DFT results

With r2SCAN+rVV10, we obtain for In2BaTe4 [Cccm] a magnetization M of 0.00 μB/atom. With r2SCAN+rVV10, we obtain for GaLaTe2 [P21/m] a magnetization M of 0.00 μB/atom. With r²SCAN, we obtain for Y2La2As3S [Cmmm] a magnetization M of 0.00 μB/atom. With r²SCAN, we obtain for body-centered cubic Au a magnetization M of 0.00 μB/atom. With r²SCAN, we obtain for Mg5Sc4Ho [P4/mmm] (remark: 4f moments left out; the magnetic order is undecided) a magnetization M of 0.03 μB/atom. Calculations on Pr5Co2B6 [R-3m] with r²SCAN (remark: 4f moments left out) yield a magnetization M of 0.00 μB/atom. Calculations on B2 AgSc [Pm-3m] with r²SCAN yield a magnetization M of 0.00 μB/atom. With HSE06, we obtain for GaCuSeS [I212121] a magnetization M of 0.00 μB/atom. With r²SCAN, we obtain for SnAu2Mg7 [R-3m] a magnetization M of 0.00 μB/atom. Calculations on ZnGaSnSb3 [Imm2] with r2SCAN+rVV10 yield a magnetization M of 0.00 μB/atom. Calculations on SnAl2CaAs4 [I-42m] with r2SCAN+rVV10 yield a magnetization M of 0.00 μB/atom. With r²SCAN, we obtain for Hf5YN6 [C2/m] a magnetization M of 0.00 μB/atom. With r²SCAN, we obtain for InZnBa3 [Cmcm] a magnetization M of 0.00 μB/atom. With r2SCAN+rVV10, we obtain for In2CuLiSe4 [I-4] a magnetization M of 0.00 μB/atom. Calculations on HfBa4O6 [R-3c] with r²SCAN yield a magnetization M of 0.00 μB/atom. With HSE06, we obtain for Sr4Ba3O7 [Immm] a magnetization M of 0.00 μB/atom. Calculations on Heusler AlTiNi2 with r²SCAN yield a magnetization M of 0.00 μB/atom. Calculations on Sr2Ho3Se6 [C2/m] with r2SCAN+rVV10 (remark: 4f moments left out) yield a magnetization M of 0.00 μB/atom. Calculations on InNbO4 [C2/m] with r²SCAN yield a magnetization M of 0.00 μB/atom. With r²SCAN, we obtain for CuBa2GeSi2 [Fmmm] a magnetization M of 0.00 μB/atom. With r²SCAN, we obtain for Cu3YCa [Cmcm] a magnetization M of 0.00 μB/atom. With HSE06, we obtain for TiLi4O4 [Cmcm] a magnetization M of 0.00 μB/atom. Calculations on GaPr3Ge3 [Imm2] with r²SCAN (remark: 4f moments left out) yield a magnetization M of 0.00 μB/atom. With r2SCAN+rVV10, we obtain for Bi2RhSr [Cmcm] a magnetization M of 0.00 μB/atom. With r²SCAN, we obtain for Ti3ZnN2 [P63/mmc] a magnetization M of 0.00 μB/atom. Calculations on Na5CuI4 [I4/mmm] with r2SCAN+rVV10 yield a magnetization M of 0.00 μB/atom. With r2SCAN+rVV10, we obtain for DyMg3 [Fm-3m] (remark: 4f moments left out) a magnetization M of 0.00 μB/atom. Calculations on Ti5Fe7O18 [P1] with r2SCAN+U+rVV10 yield a magnetization M of 0.13 μB/atom. With r2SCAN+rVV10, we obtain for AgI2 [C2/m] a magnetization M of 0.00 μB/atom. With r2SCAN+rVV10, we obtain for Ba2Ge2Te5 [Pna21] a magnetization M of 0.00 μB/atom. With rev-vdW-DF2, we obtain for Mg2Al2Se4S [P-3m1] a magnetization M of 0.00 μB/atom. With HSE06, we obtain for VCuO3 [C2/c] a magnetization M of 0.00 μB/atom.